In2YAl3N6 (space group Cm) was studied in DFT (LDA), where its hole effective mass (harmonic mean over directions) equals 1.323 m0.